Calculated properties

orthorhombic Rb$_{2}$GeClI$_{2}$Br (Immm) by r2SCAN → direction-averaged hole mass m$_{h}$ (harmonic mean) 0.211 mₑ, isotropic shear modulus μ (Hill approximation) 8.05 GPa, isotropic Young's modulus in the Voigt–Reuss–Hill (VRH) scheme 20.86 GPa, ν$_{VRH}$ 0.296, polycrystalline longitudinal sound velocity 2.695 km s⁻¹, shear sound speed (polycrystalline) 1.450 km s⁻¹
fluorite-type PtSn$_{2}$ (Fm$\bar{3}$m), Sb substitutional on Sn, site fraction 1/16 by r2SCAN → N(E) within ~0.4 eV of E$_{F}$ 0.355 states/eV per atom
orthorhombic TiVO$_{4}$(100) surface (Pmma), t$_{film}$ = 7.6 Å by HISS → calculated band-gap energy 0.00 eV
tetragonal SrAuZn$_{2}$Sn (I4mm) by PET-OMat-S (machine-learned potential) → isotropic shear modulus μ (Hill approximation) 14.34 GPa, isotropic Young's modulus in the Voigt–Reuss–Hill (VRH) scheme 39.45 GPa, elastic tensor component C$_{11}$ 78.82 GPa, elastic tensor component C$_{12}$ 31.74 GPa, elastic tensor component C$_{13}$ 47.28 GPa, elastic tensor component C$_{33}$ 65.62 GPa
monoclinic InGaAlSb$_{3}$ (Pm), Pb substitutional on Al (site 2 of 2), site fraction 1/4 by PBEsol → energy of substitution 0.90 eV
orthorhombic MgZrN$_{2}$ (Pnma), Li substitutional on Mg, site fraction 1/8 by r²SCAN+rVV10 → calculated largest gap near E$_{F}$ 1.953 eV, calculated energy separation between the highest filled and lowest empty states 0.000 eV
tetragonal La$_{5}$Ag$_{4}$Cu(101) surface (P4/mmm), t$_{film}$ = 7.2 Å by vdW-DF-cx → calculated band-gap energy 0.00 eV
tetragonal TaRh$_{2}$Zn (I4/mmm), Cu substitutional on Rh, site fraction 1/16 by r2SCAN → energy of substitution 1.71 eV
B2 VRu (Pm-3m), Ge substituting for V, 25% Ge by r²SCAN+rVV10 → DOS spin polarization near E$_{F}$ 71.11 %, total magnetization of the cell 2.683 μ_B, highest spin magnetic moment among all atomic sites 1.061 μ_B
monoclinic Li$_{2}$Mg$_{4}$Ni$_{2}$Ag (Cm) by HSE06 → N(E) within ~0.4 eV of E$_{F}$ 0.346 states/eV per atom
cubic ZrAu$_{2}$Al (Fm$\bar{3}$m), Hf substitutional on Zr, site fraction 1/8 by PBEsol → N(E) within ~0.4 eV of E$_{F}$ 0.348 states/eV per atom
Sn3Ge4Si5 (Pm), P substituting for Ge (next to 2 Ge and 2 Si), 1 in 8 by LDA → N(E) within ~0.4 eV of E$_{F}$ 0.139 states/eV per atom
rhombohedral Ti$_{2}$CAs(11$\bar{2}$0) surface (R$\bar{3}$m), t$_{film}$ = 6.3 Å by r²SCAN+SOC → N(E) within ~0.2 eV of E$_{F}$ 0.487 states/eV per atom
thortveitite-type In$_{2}$Ge$_{2}$O$_{7}$, Mn substitutional on Ge, site fraction 1/6 by HSE06 → energy of substitution 1.48 eV
orthorhombic Ni$_{3}$AsS(110) surface (Pmc2$_{1}$), t$_{film}$ = 9.5 Å by HSE06 → work function Φ 5.02 eV
BiAcLi₂RbSb (C2/m) by SevenNet-l3i5 (machine-learned potential) → isotropic shear modulus μ (Hill approximation) 8.44 GPa, isotropic Young's modulus in the Voigt–Reuss–Hill (VRH) scheme 21.65 GPa, max. Γ phonon freq. (computed cell) 300.8 cm⁻¹, excess enthalpy over a mechanical mixture of P$\bar{3}$m1 RbLi$_{2}$AcBi$_{2}$ and P$\bar{3}$m1 RbLi$_{2}$AcSb$_{2}$ 3.013 meV atom⁻¹, ν$_{VRH}$ 0.282, polycrystalline longitudinal sound velocity 2.283 km s⁻¹